Computed values

formula, symmetry, functional, remark, excess enthalpy over a mechanical mixture of P1̄ TaTe₄I and P1̄ TaTe₄Cl [meV/atom]
Ta₂Te₈ICl, P1, LDA, doubtful: it includes the strain energy of another functional's geometry, 6.239